First-principles data

amorphous InGaZnO4 of low density (4.75 g/cm³), In atom (bonded to 5 O; 2.89 Å from the defect) at interstitial H (charge -1; as H on metal; nearest metals Zn at 1.7 Å, In at 2.1 Å, Zn at 2.9 Å, In at 2.9 Å and Ga at 3.3 Å) / r2SCAN meta-GGA (remark: not checked against measurements; a learned potential made the glass; usually not the lowest form at this charge; without the cell's charged background, about 0.2 eV higher per unit of positive charge; with the core hole its sign may differ) / initial-state In 1s binding energy relative to the average for indium in the defect-free film: 0.04 eV / initial-state indium 1s core-electron binding energy minus that of the same atom without the defect: 0.01 eV
monoclinic P21/c Hf0.5Zr0.5O2 with 12.5% cation-site La doping and 3.12% of O sites vacant for charge compensation, polar-phase (001) in-plane lattice, ε_∥ = 0%, this phase in its lowest-energy epitaxial orientation, single quasirandom Hf14Zr14La4O62 supercell / r²SCAN+rVV10 (remark: not checked against measurements) / shortest pseudocubic lattice parameter: 5.112 Å / intermediate edge length of the pseudocubic cell: 5.287 Å / longest pseudocubic lattice parameter: 5.340 Å
non-crystalline SiO2 with 4.1 surface OH groups per square nanometer, reaction O-H* + Hf(NEtMe)4 → O-Hf(NEtMe)3* + HNEtMe (Hf(NEtMe)4 = tetrakis(ethylmethylamido)hafnium) at a full inhibitor layer of butylphosphonic acid (bound by BuPO3H2 + OH* → PC4H10O3* + H2O; 3.4 per nm²), less one molecule per cell,, A = 1.45 nm² per cell / optB88-vdW//r²SCAN+rVV10 (remark: not checked against measurements; one patch of a glass that a learned potential made; the separated products may be too high; the slab has a lower form) / overall reaction energy, separated reactants to separated products: -1.33 eV
CH3N(C)CCHN(CH2)CH2 dissociation into CH2N(CH2)CHC and CH3NC on the Ni-terminated (100) surface of δ-Ni2Si (lattice axes b < a < c) / RPBE//rev-vdW-DF2 (remark: not checked against measurements) / energy change of the surface reaction, each species adsorbed on its own: -0.42 eV
a free-standing (011) film of 10 cation layers cut from polar orthorhombic (Pca21) HfO2, polar axis c, bare / one-shot HSE06 on r²SCAN+rVV10 orbitals and geometries (remark: not checked against measurements; includes the effect of the field from its faces' net charge; it may have no barrier to the lower form; only metastable) / surface excess energy per unit area relative to the parent crystal, averaged over both sides: 1.821 J m⁻² / ΔE_tot w.r.t. the bulk P21/c phase: 493.9 meV per cation
wurtzite ZnO (P63mc, no. 186), point defect Au_{Zn}, charge 0, spin 1/2, about Cs symmetry, nucleus: O with 4 Zn at 1.98 to 2.00 Å, 3.02 Å from the atom with the most spin / HSE06 hybrid DFT / PAW-sphere p spin population of the atom: 0.027 electrons
In-Ga-Zn oxide (amorphous, 5:1:3 metal atomic ratio), O atom (bonded to 2 Ga and 1 Zn at 1.82 to 2.01 Å), pristine, quenched model 3 / r²SCAN with semicore states (remark: such values missed their lab check; a learned potential made the glass) / C_Q(¹⁷O): 4.43 MHz
diamond cubic Si (Fd-3m, no. 227), S_{Si}–O_{i} complex, q = +1, S = 1/2, approximately C1 symmetry / HSE06 hybrid DFT / combined contribution of all oxygen atoms to the net spin magnetisation: 0.00 electrons / combined contribution of all sulfur atoms to the net spin magnetisation: 0.06 electrons / combined contribution of all silicon atoms to the net spin magnetisation: 0.93 electrons
In,Ta-codoped polar orthorhombic ZrO2 (Pca2₁) with 12.5% In and 12.5% Ta on the cation sites, stress-free, one Zr24In4Ta4O64 SQS, homogeneous ferroelectric reversal, oxygen shifting across the cation planes via the Pbcm phase / HSE06 on r²SCAN+rVV10 geometries / calculated bandgap (at the transition state): 5.12 eV
ceria (CeO2) (Fm-3m), interstitial Ru / r²SCAN with HSE06 band edges (remark: a lower state may be missing; less sure for a partly filled d or f shell; r2SCAN misplaces the host's 4f levels; a charge may not be stable; the host's gap may be too narrow) / trap level E_t − E_v (3+/2+): 2.21 eV / trap depth E_c − E_t (3+/2+): 1.41 eV
Ru(0001) surface, no adsorbates or surface termination groups, reaction HfCl4 → HfCl3* + Cl* (dissociative adsorption), A = 1.01 nm² per surface cell / RPBE//r²SCAN+rVV10 (remark: not checked against measurements) / adsorption energy prior to reaction, negative for binding: -0.60 eV / reaction energy relative to the separated reactants: -0.53 eV / reaction energy at the most stable site found, from separated reactants to product: -0.67 eV
clean (100) surface of TiN, reaction Mo(C6H6)2 → C12H11Mo* + H* (by C-H scission, on the surface's metal atoms) at a full inhibitor layer of acetylacetone (enol) (bound by Hacac → C5H7O2* + ½ H2; 3.4 per nm²), A = 1.78 nm² per cell / rev-vdW-DF2//r²SCAN+rVV10 (remark: not checked against measurements; a structure isn't fully relaxed; from a constrained structure, not a true saddle) / apparent activation energy relative to the separated reactants: 4.89 eV / change in transition-state energy due to the inhibitor (inhibited − uninhibited, most favorable site on each): 4.42 eV
hexagonal InN, point defect Co_{i} / r²SCAN with HSE06 band edges (remark: an unsure finite-size correction; a lower state may be missing; less sure for a partly filled d or f shell; a charge may not be stable; this method missed its lab check) / trap level E_t − E_v (3+/2+): 0.06 eV / trap depth E_c − E_t (3+/2+): 0.62 eV
wurtzite GaN (P63mc), As on N's site next to a vacancy of Ga, net spin 0 μB at charge -1 and 1 μB at charge -2 / r²SCAN + one-dimensional multiphonon theory with HSE06 coupling (remark: the same atoms are lower as another defect; one charge is never the lowest (negative U); such values missed their lab check badly, and real capture can be far faster) / direct nonradiative multiphonon electron capture cross section at T = 300 K, initial charge state -1: 3.9e-18 cm²
cubic H4 Ti2 Zr1 (Fd-3m, no. 227), r²SCAN geometry / r²SCAN + SOC + Boltzmann transport with a constant mean free path (remark: not checked against measurements; its Fermi surface is small, so slight doping could change this greatly) / orbital contribution to the transverse MR ratio (3-axis avg., B·λ = 100 T·nm): 15 % / orbital contribution to the transverse MR ratio (3-axis avg., B·λ = 1000 T·nm): 380 % / longitudinal orbital magnetoresistance Δρ/ρ at Bℓ = 100 T nm, averaged over three axes: 6.0 % / longitudinal orbital magnetoresistance Δρ/ρ at Bℓ = 1000 T nm, averaged over three axes: 55 %
F replacing C in the Ti3AlC(001)/m-HfO2(001)/Ti3AlC(001) MIM stack, 2.1 angstrom beneath interface no. 1 within the electrode, bonding partners 6 Ti, 7.5×10¹³ per square centimetre / GGA-PBEsol (remark: one site in one model; includes a wider rearrangement of the stack; the oxide holds a little charge at the Fermi level; only its sign was checked against measurements) / ΔΦ_B,n (> 0 when the effective work function increases): 0.02 eV
SiH adsorbed on Mo(110) precovered with 6.2 Br per nm², 1.12 nm² cell / rev-vdW-DF2 / sum of net atomic Bader charges over the adsorbate: -0.23 e / adsorbate-induced work function change: 0.02 eV / ω_max of the adsorbate (harmonic): 2074 cm⁻¹
the gas-phase dissociative ionization e⁻ + ZrCl2(OMe) → ZrCl2⁺ + OCH3 + 2 e⁻ / B2GP-PLYP-D3(BJ)//ωB97X-D3(BJ) (remark: not checked against measurements) / E_th (thermochemical, 0 K): 12.59 eV
gaseous Ru(MeCp)(NH2)⁻, anion of: amido(methylcyclopentadienyl)ruthenium / ωB97M-V//ωB97X-D3(BJ) / spin multiplicity of the ground state: 2
layered hexagonal (held flat) Al0.75Sc0.25N with Be on 4.17% of the cation sites and O on 4.17% of the anion sites, stress-free, one quasi-random Al34Sc12Be2N46O2 cell / GGA-PBEsol (remark: not checked against measurements) / relative energy with respect to the wurtzite phase: 84.5 meV per formula unit
vdW heterobilayer (top layer PtS2, bottom layer GaS, parallel alignment, AbbA BcA stacking), stacking order: bottom → top, anions: uppercase, in-plane lattices: strained to match / rev-vdW-DF2 (remark: not checked against measurements) / electrostatic potential of the top vacuum region relative to the bottom one: -236.3 mV / frequency of the shearing vibration between rigid layers: 18.6 cm⁻¹ / rigid-layer breathing mode frequency: 29.3 cm⁻¹
the reaction TiBr4* + Si* → TiBr3* + SiBr* on Si-terminated C54-TiSi2(111) / rev-vdW-DF2 (remark: this method puts whole depositions too far uphill; the surface itself rearranges) / energy change of the surface reaction, each species adsorbed on its own: -0.18 eV
solution reaction HCl + Ge(OH)3(OGeF2(OH)) → GeF2Cl(OH) + Ge(OH)4 (solvent: water), 1 molar in pure water, molecules treated as undissociated, explicit solvent omitted / PBE0-D3(BJ)/SMD//B3LYP-D4 (remark: checked against only a few measurements) / Gibbs free energy change for the reaction at 25 °C: -26.9 kJ mol⁻¹
gaseous TaCl4(dmp)⁻, doublet, anion of: tetrachloro(3-dimethylaminopropyl)tantalum / ωB97X-D3(BJ) / highest chlorine atomic spin population (Hirshfeld): 0.06 / Hirshfeld spin population on the 3-dimethylaminopropyl ligand: 0.04
O vacancy in the vicinity of the a-SiO2/a-Al2O3 interface, interface 2, depth 4.5 Å into a-SiO2, 2 silicon neighbors / r2SCAN meta-GGA (remark: one site in one model; not converged with the cell's size; the same calculation in HSE06 missed its lab check) / effective Hubbard correlation energy U of the defect at charge +1: 0.08 eV
2,4-dimethyl-1,3-pentadiene adsorbed on hydroxylated α-Al2O3(0001), with 15.3 bridging OH per nm², coverage 0.73 per nm², intact / ωB97M-V//r²SCAN+rVV10 (remark: not checked against measurements) / E_ad (negative values indicate attraction to the surface): -0.77 eV
cubic Nb (Im-3m, no. 229), unsupported Ø 1.97 nm nanowire with [111] axial orientation, made, periodic cell containing 48 atoms / r2SCAN meta-GGA (remark: this method missed its lab check on elements' work functions) / workfunction ϕ: 4.27 eV
gas-phase ion-pair formation e⁻ + BMe2(OEt) → BMe2⁺ + OEt⁻ + e⁻ / r²SCAN-D4//ωB97X-D3(BJ) (remark: not checked against measurements) / E_th (thermochemical, 0 K): 10.06 eV
2H-MoS2 (P63/mmc, no. 194), point defect Ru_{Mo} / G₀W₀@r²SCAN + r²SCAN+rVV10 relaxation energies (remark: less sure for a partly filled d or f shell; a charge may not be stable; a doubtful quasiparticle; not converged with the cell's size; not checked against measurements) / trap level E_t − E_v (2+/+): -0.15 eV
clean Ge(111)-2×2 adatom surface, reaction GeH4(g) → GeH3* + H* (dissociative adsorption; GeH3 goes to the Ge rest atom and H to the Ge adatom) at an adatom and the nearest rest atom (bare Ge and bare Ge), A = 1.66 nm² per surface cell / r²SCAN+rVV10 (remark: this method missed its lab check on barriers) / forward reaction barrier from the adsorbed state: 0.81 eV / TS energy vs. separated reactants: 0.54 eV / backward reaction barrier: 1.58 eV / overall reaction barrier, maximum energy rise from any state to a subsequent state: 0.81 eV
an interstitial O2 molecule in amorphous In-Ga-Zn oxide (In:Ga:Zn = 4:2:3), at a site beside a void where it rests at charge 0 as a triplet O2 molecule, with O bonded to no metal, and O bonded to In at 2.59 Å, Fermi level at the conduction band minimum, against O2 gas / HSE06 hybrid DFT (remark: a learned potential made the glass; not checked against measurements, and a related check on crystals missed; without dispersion; one site in one model; includes a lasting rearrangement of the glass) / charged-state formation energy (q = -1): 0.25 eV
amorphous Si3N4 with 4.3 NH2 and 4.3 NH per nm², reaction [C6H4N3]* + Hf(NMe2)4 → NMe2* + [C6H4N3]Hf(NMe2)3 (Hf(NMe2)4 = tetrakis(dimethylamido)hafnium) at a full inhibitor layer of benzotriazole (bound by benzotriazole + NH2* → C6H4N3* + NH3; 3.4 per nm²), 1.16 nm² cell, gas at 10 Pa / transition-state theory on HSE06-D3(BJ)//r²SCAN+rVV10 (remark: not checked against measurements; from a constrained structure, not a true saddle; its edge-sharing tetrahedra may be unusually reactive; one patch of a glass that a learned potential made; the slab has a lower form; with estimated vibrations) / k_B T² d ln k/dT for the reaction from the adsorbed state at 250 °C: 3.51 eV / log10 of the first-order rate constant for reaction of the adsorbed species, in s⁻¹, at 250 °C: -25.2 / log10 γ (γ = reaction probability per collision) at 250 °C: -38.2